Task: estimate the r²SCAN+rVV10 with HSE06 band edges result for a ruthenium-for-indium substitution in InP.
Answer: emission linewidth at 300 K for hole capture by the 0 charge state 0.23 eV

Q: What does r²SCAN+rVV10 with HSE06 band edges give for a vacant selenium site in CdI2-type SnSe₂ (remark: further charges may be stable)?
A: The emission linewidth at 300 K for hole capture by the +1 charge state is 0.29 eV.